According to r²SCAN, a (1 1 0)-oriented ScTa<sub>4</sub>C<sub>4</sub> surface (I4/m) (terminated by half a layer of Sc, with TaC beneath) has a surface formation energy of 2.58 J/m2. At the r²SCAN level, a (0 1 0)-oriented YbPdIn<sub>2</sub> surface (Cmcm) (Pd-terminated, with 2 In beneath) shows a surface formation energy of 1.03 J/m2. According to r²SCAN, the (1 1 0) face of trilithium tantalate (Li<sub>3</sub>TaO<sub>4</sub>) (Pmn2<sub>1</sub>) (Li-terminated, with O and Li beneath) has a surface formation energy of 0.55 J/m2. At the r²SCAN level, the (001) surface of Eu2SiN3 (Cmce) (ending in N over Eu) shows a surface formation energy of 1.46 J/m2.